Y₂GeAs(0 1 0) surface [Cmcm], 11.1-Å-thick slab; mBEEF; D(E) averaged from about 0.2 eV below to about 0.2 eV above EF: 0.384 states/eV per atom